PBEsol predicts that ordered Ba0.5Sr0.5TiO3 (space group Imm2) has a unit-cell edge length a of 5.595 Å, a unit-cell edge length b of 7.864 Å, a lattice parameter c of 5.609 Å, a ρ of 5.607 g/cm3 and a mean nearest-neighbour distance of 2.067 Å.